DFT results

Calculations on SrZnCr(PO4)2 (space group P-1) with r²SCAN+U (remark: without scattering by spins) yield a κ$_{ph}$,a (300 K, r2SCAN+U BTE) of 1.96 W/(m·K), a lattice thermal conductivity along the b axis at 300 K (BTE, r2SCAN+U) of 1.90 W/(m·K), a c-axis lattice thermal conductivity at 300 K from the Boltzmann transport equation with r2SCAN+U of 1.72 W/(m·K), a lattice thermal conductivity along the most conductive direction at 300 K (BTE, r2SCAN+U) of 2.23 W/(m·K) and an average κ$_{L}$ at 300 K without isotope scattering (r2SCAN+U, phonon BTE) of 1.87 W/(m·K). With r²SCAN+U+rVV10, we obtain for Ca$_{2}$PN$_{3}$ (space group Cmce) a κ$_{ph}$,a (300 K, r2SCAN+U BTE) of 9.98 W/(m·K), a lattice thermal conductivity along the b axis at 300 K (BTE, r2SCAN+U) of 6.98 W/(m·K), a c-axis lattice thermal conductivity at 300 K from the Boltzmann transport equation with r2SCAN+U of 7.60 W/(m·K), a Γ$_{4ph}$/Γ$_{total}$ of heat-carrying phonons at 300 K (r2SCAN+U, BTE) of 6.1 %, a r2SCAN+U BTE phonon MFP at 50% thermal conductivity accumulation at 300 K of 34.7 nm and an average κ$_{L}$ at 300 K without isotope scattering (r2SCAN+U, phonon BTE) of 8.27 W/(m·K). Calculations on MnSr$_{2}$SbO$_{6}$ (space group I4/m) with r²SCAN+U (remark: without scattering by spins) yield a κ$_{ph}$,a (300 K, r2SCAN+U BTE) of 4.69 W/(m·K), a lattice thermal conductivity along the b axis at 300 K (BTE, r2SCAN+U) of 4.69 W/(m·K), a c-axis lattice thermal conductivity at 300 K from the Boltzmann transport equation with r2SCAN+U of 3.97 W/(m·K), a lattice thermal conductivity along the most conductive direction at 300 K (BTE, r2SCAN+U) of 4.69 W/(m·K) and an average κ$_{L}$ at 300 K without isotope scattering (r2SCAN+U, phonon BTE) of 4.46 W/(m·K). Calculations on SrCaCrP$_{2}$O$_{8}$ (space group P-1) with r²SCAN+U (remark: without scattering by spins) yield a κ$_{ph}$,a (300 K, r2SCAN+U BTE) of 1.98 W/(m·K), a lattice thermal conductivity along the b axis at 300 K (BTE, r2SCAN+U) of 1.98 W/(m·K), a c-axis lattice thermal conductivity at 300 K from the Boltzmann transport equation with r2SCAN+U of 2.08 W/(m·K), a lattice thermal conductivity along the most conductive direction at 300 K (BTE, r2SCAN+U) of 2.43 W/(m·K) and an average κ$_{L}$ at 300 K without isotope scattering (r2SCAN+U, phonon BTE) of 2.05 W/(m·K). With r²SCAN+U, we obtain for NiCrO$_{4}$·H$_{2}$O (space group C2/c) (remark: without scattering by spins) a κ$_{ph}$,a (300 K, r2SCAN+U BTE) of 4.08 W/(m·K), a lattice thermal conductivity along the b axis at 300 K (BTE, r2SCAN+U) of 4.06 W/(m·K), a c-axis lattice thermal conductivity at 300 K from the Boltzmann transport equation with r2SCAN+U of 2.98 W/(m·K), a lattice thermal conductivity along the most conductive direction at 300 K (BTE, r2SCAN+U) of 4.20 W/(m·K) and an average κ$_{L}$ at 300 K without isotope scattering (r2SCAN+U, phonon BTE) of 3.75 W/(m·K). With r²SCAN+U, we obtain for Mn$_{3}$Mg$_{2}$O$_{8}$ (space group P6$_{3}$mc) (remark: without scattering by spins) a κ$_{ph}$,a (300 K, r2SCAN+U BTE) of 23.71 W/(m·K), a lattice thermal conductivity along the b axis at 300 K (BTE, r2SCAN+U) of 23.71 W/(m·K), a c-axis lattice thermal conductivity at 300 K from the Boltzmann transport equation with r2SCAN+U of 10.44 W/(m·K), a lattice thermal conductivity along the most conductive direction at 300 K (BTE, r2SCAN+U) of 23.71 W/(m·K) and an average κ$_{L}$ at 300 K without isotope scattering (r2SCAN+U, phonon BTE) of 19.42 W/(m·K). With r²SCAN+U, we obtain for V$_{2}$Pt$_{4}$O$_{9}$ (space group C2/c) (remark: without scattering by spins) a κ$_{ph}$,a (300 K, r2SCAN+U BTE) of 5.80 W/(m·K), a lattice thermal conductivity along the b axis at 300 K (BTE, r2SCAN+U) of 4.39 W/(m·K), a c-axis lattice thermal conductivity at 300 K from the Boltzmann transport equation with r2SCAN+U of 7.09 W/(m·K), a lattice thermal conductivity along the most conductive direction at 300 K (BTE, r2SCAN+U) of 7.27 W/(m·K) and an average κ$_{L}$ at 300 K without isotope scattering (r2SCAN+U, phonon BTE) of 5.70 W/(m·K). With r²SCAN+U, we obtain for Ni$_{2}$SiO$_{4}$ olivine (remark: without scattering by spins) a κ$_{ph}$,a (300 K, r2SCAN+U BTE) of 8.70 W/(m·K), a lattice thermal conductivity along the b axis at 300 K (BTE, r2SCAN+U) of 12.98 W/(m·K), a c-axis lattice thermal conductivity at 300 K from the Boltzmann transport equation with r2SCAN+U of 15.61 W/(m·K), a lattice thermal conductivity along the most conductive direction at 300 K (BTE, r2SCAN+U) of 15.61 W/(m·K) and an average κ$_{L}$ at 300 K without isotope scattering (r2SCAN+U, phonon BTE) of 12.68 W/(m·K). Calculations on CaCrP2O7 (space group P-1) with r²SCAN+U (remark: without scattering by spins) yield a κ$_{ph}$,a (300 K, r2SCAN+U BTE) of 2.33 W/(m·K), a lattice thermal conductivity along the b axis at 300 K (BTE, r2SCAN+U) of 3.16 W/(m·K), a c-axis lattice thermal conductivity at 300 K from the Boltzmann transport equation with r2SCAN+U of 1.72 W/(m·K), a lattice thermal conductivity along the most conductive direction at 300 K (BTE, r2SCAN+U) of 3.22 W/(m·K) and an average κ$_{L}$ at 300 K without isotope scattering (r2SCAN+U, phonon BTE) of 2.40 W/(m·K). With r²SCAN+U, we obtain for inverse spinel Ga$_{2}$MgO$_{4}$ (space group Imma) a κ$_{ph}$,a (300 K, r2SCAN+U BTE) of 31.63 W/(m·K), a lattice thermal conductivity along the b axis at 300 K (BTE, r2SCAN+U) of 28.88 W/(m·K), a c-axis lattice thermal conductivity at 300 K from the Boltzmann transport equation with r2SCAN+U of 28.56 W/(m·K), a lattice thermal conductivity along the most conductive direction at 300 K (BTE, r2SCAN+U) of 31.63 W/(m·K), a r2SCAN+U BTE phonon MFP at 50% thermal conductivity accumulation at 300 K of 201.2 nm and an average κ$_{L}$ at 300 K without isotope scattering (r2SCAN+U, phonon BTE) of 30.15 W/(m·K). As measured, Ga2MgO4 (spinel, Fd-3m) has a thermal conductivity of 16.26 W/(m K) (single crystal, 298 K). Calculations on YCrO3 (space group Pnma) with r²SCAN+U (remark: without scattering by spins) yield a κ$_{ph}$,a (300 K, r2SCAN+U BTE) of 9.61 W/(m·K), a lattice thermal conductivity along the b axis at 300 K (BTE, r2SCAN+U) of 9.52 W/(m·K), a c-axis lattice thermal conductivity at 300 K from the Boltzmann transport equation with r2SCAN+U of 9.69 W/(m·K), a lattice thermal conductivity along the most conductive direction at 300 K (BTE, r2SCAN+U) of 9.69 W/(m·K) and an average κ$_{L}$ at 300 K without isotope scattering (r2SCAN+U, phonon BTE) of 9.64 W/(m·K). With r²SCAN+U, we obtain for Mn$_{2}$Ge$_{3}$O$_{8}$ (space group C2/m) (remark: without scattering by spins) a κ$_{ph}$,a (300 K, r2SCAN+U BTE) of 9.51 W/(m·K), a lattice thermal conductivity along the b axis at 300 K (BTE, r2SCAN+U) of 10.85 W/(m·K), a c-axis lattice thermal conductivity at 300 K from the Boltzmann transport equation with r2SCAN+U of 13.60 W/(m·K), a lattice thermal conductivity along the most conductive direction at 300 K (BTE, r2SCAN+U) of 13.69 W/(m·K) and an average κ$_{L}$ at 300 K without isotope scattering (r2SCAN+U, phonon BTE) of 11.08 W/(m·K). Calculations on TcNiBi$_{2}$O$_{6}$ (space group C2/c) with r²SCAN+U (remark: without scattering by spins) yield a κ$_{ph}$,a (300 K, r2SCAN+U BTE) of 2.11 W/(m·K), a lattice thermal conductivity along the b axis at 300 K (BTE, r2SCAN+U) of 2.41 W/(m·K), a c-axis lattice thermal conductivity at 300 K from the Boltzmann transport equation with r2SCAN+U of 2.13 W/(m·K), a lattice thermal conductivity along the most conductive direction at 300 K (BTE, r2SCAN+U) of 2.41 W/(m·K) and an average κ$_{L}$ at 300 K without isotope scattering (r2SCAN+U, phonon BTE) of 2.26 W/(m·K). Calculations on VCa$_{2}$O$_{3}$ (space group P-3m1) with r²SCAN+U (remark: without scattering by spins) yield a κ$_{ph}$,a (300 K, r2SCAN+U BTE) of 26.73 W/(m·K), a lattice thermal conductivity along the b axis at 300 K (BTE, r2SCAN+U) of 26.73 W/(m·K), a c-axis lattice thermal conductivity at 300 K from the Boltzmann transport equation with r2SCAN+U of 24.22 W/(m·K), a lattice thermal conductivity along the most conductive direction at 300 K (BTE, r2SCAN+U) of 26.73 W/(m·K) and an average κ$_{L}$ at 300 K without isotope scattering (r2SCAN+U, phonon BTE) of 26.75 W/(m·K). Calculations on TaNiO$_{4}$ (space group I4$_{1}$md) with r²SCAN+U (remark: without scattering by spins) yield a κ$_{ph}$,a (300 K, r2SCAN+U BTE) of 7.71 W/(m·K), a lattice thermal conductivity along the b axis at 300 K (BTE, r2SCAN+U) of 7.71 W/(m·K), a c-axis lattice thermal conductivity at 300 K from the Boltzmann transport equation with r2SCAN+U of 10.03 W/(m·K), a lattice thermal conductivity along the most conductive direction at 300 K (BTE, r2SCAN+U) of 10.03 W/(m·K) and an average κ$_{L}$ at 300 K without isotope scattering (r2SCAN+U, phonon BTE) of 8.51 W/(m·K). Calculations on MnF3 (space group C2/c) with r²SCAN+U (remark: without scattering by spins) yield a κ$_{ph}$,a (300 K, r2SCAN+U BTE) of 4.56 W/(m·K), a lattice thermal conductivity along the b axis at 300 K (BTE, r2SCAN+U) of 3.27 W/(m·K), a c-axis lattice thermal conductivity at 300 K from the Boltzmann transport equation with r2SCAN+U of 5.07 W/(m·K), a lattice thermal conductivity along the most conductive direction at 300 K (BTE, r2SCAN+U) of 5.55 W/(m·K) and an average κ$_{L}$ at 300 K without isotope scattering (r2SCAN+U, phonon BTE) of 4.46 W/(m·K). With r²SCAN+U, we obtain for Nd3FeO6 (space group Cmc21) (remark: without scattering by spins) a κ$_{ph}$,a (300 K, r2SCAN+U BTE) of 4.07 W/(m·K), a lattice thermal conductivity along the b axis at 300 K (BTE, r2SCAN+U) of 3.60 W/(m·K), a c-axis lattice thermal conductivity at 300 K from the Boltzmann transport equation with r2SCAN+U of 5.51 W/(m·K), a lattice thermal conductivity along the most conductive direction at 300 K (BTE, r2SCAN+U) of 5.51 W/(m·K) and an average κ$_{L}$ at 300 K without isotope scattering (r2SCAN+U, phonon BTE) of 4.42 W/(m·K). With r²SCAN+U, we obtain for Fe$_{13}$O$_{15}$ (space group P-1) (remark: without scattering by spins) a κ$_{ph}$,a (300 K, r2SCAN+U BTE) of 4.02 W/(m·K), a lattice thermal conductivity along the b axis at 300 K (BTE, r2SCAN+U) of 3.47 W/(m·K), a c-axis lattice thermal conductivity at 300 K from the Boltzmann transport equation with r2SCAN+U of 3.54 W/(m·K), a lattice thermal conductivity along the most conductive direction at 300 K (BTE, r2SCAN+U) of 4.13 W/(m·K) and an average κ$_{L}$ at 300 K without isotope scattering (r2SCAN+U, phonon BTE) of 3.66 W/(m·K). Calculations on Mn$_{2}$BaO$_{4}$ (space group P2$_{1}$/m) with r²SCAN+U (remark: without scattering by spins) yield a κ$_{ph}$,a (300 K, r2SCAN+U BTE) of 10.57 W/(m·K), a lattice thermal conductivity along the b axis at 300 K (BTE, r2SCAN+U) of 3.71 W/(m·K), a c-axis lattice thermal conductivity at 300 K from the Boltzmann transport equation with r2SCAN+U of 3.58 W/(m·K), a lattice thermal conductivity along the most conductive direction at 300 K (BTE, r2SCAN+U) of 10.57 W/(m·K) and an average κ$_{L}$ at 300 K without isotope scattering (r2SCAN+U, phonon BTE) of 5.89 W/(m·K). With r²SCAN+U, we obtain for pyroxene NiCaGe$_{2}$O$_{6}$ (remark: without scattering by spins) a κ$_{ph}$,a (300 K, r2SCAN+U BTE) of 5.35 W/(m·K), a lattice thermal conductivity along the b axis at 300 K (BTE, r2SCAN+U) of 4.61 W/(m·K), a c-axis lattice thermal conductivity at 300 K from the Boltzmann transport equation with r2SCAN+U of 7.16 W/(m·K), a lattice thermal conductivity along the most conductive direction at 300 K (BTE, r2SCAN+U) of 7.38 W/(m·K) and an average κ$_{L}$ at 300 K without isotope scattering (r2SCAN+U, phonon BTE) of 5.83 W/(m·K). With r²SCAN+U, we obtain for grattarolaite (Fe$_{3}$O$_{7}$P) (remark: without scattering by spins) a κ$_{ph}$,a (300 K, r2SCAN+U BTE) of 4.27 W/(m·K), a lattice thermal conductivity along the b axis at 300 K (BTE, r2SCAN+U) of 4.27 W/(m·K), a c-axis lattice thermal conductivity at 300 K from the Boltzmann transport equation with r2SCAN+U of 4.63 W/(m·K), a lattice thermal conductivity along the most conductive direction at 300 K (BTE, r2SCAN+U) of 4.63 W/(m·K) and an average κ$_{L}$ at 300 K without isotope scattering (r2SCAN+U, phonon BTE) of 4.39 W/(m·K). With r²SCAN+U, we obtain for MoSc$_{3}$O$_{6}$ (space group R-3) (remark: without scattering by spins) a κ$_{ph}$,a (300 K, r2SCAN+U BTE) of 12.31 W/(m·K), a lattice thermal conductivity along the b axis at 300 K (BTE, r2SCAN+U) of 12.31 W/(m·K), a c-axis lattice thermal conductivity at 300 K from the Boltzmann transport equation with r2SCAN+U of 12.92 W/(m·K), a lattice thermal conductivity along the most conductive direction at 300 K (BTE, r2SCAN+U) of 12.92 W/(m·K) and an average κ$_{L}$ at 300 K without isotope scattering (r2SCAN+U, phonon BTE) of 12.67 W/(m·K). Calculations on Mn$_{2}$NiLi$_{5}$O$_{8}$ (space group C2/m) with r²SCAN+U (remark: without scattering by spins) yield a κ$_{ph}$,a (300 K, r2SCAN+U BTE) of 4.69 W/(m·K), a lattice thermal conductivity along the b axis at 300 K (BTE, r2SCAN+U) of 5.63 W/(m·K), a c-axis lattice thermal conductivity at 300 K from the Boltzmann transport equation with r2SCAN+U of 3.94 W/(m·K), a lattice thermal conductivity along the most conductive direction at 300 K (BTE, r2SCAN+U) of 5.63 W/(m·K) and an average κ$_{L}$ at 300 K without isotope scattering (r2SCAN+U, phonon BTE) of 4.61 W/(m·K). With r²SCAN+U, we obtain for Al2Si2O7 (space group C2/c) a κ$_{ph}$,a (300 K, r2SCAN+U BTE) of 21.26 W/(m·K), a lattice thermal conductivity along the b axis at 300 K (BTE, r2SCAN+U) of 20.09 W/(m·K), a c-axis lattice thermal conductivity at 300 K from the Boltzmann transport equation with r2SCAN+U of 23.60 W/(m·K), a lattice thermal conductivity along the most conductive direction at 300 K (BTE, r2SCAN+U) of 24.08 W/(m·K), a r2SCAN+U BTE phonon MFP at 50% thermal conductivity accumulation at 300 K of 138.8 nm and an average κ$_{L}$ at 300 K without isotope scattering (r2SCAN+U, phonon BTE) of 21.87 W/(m·K).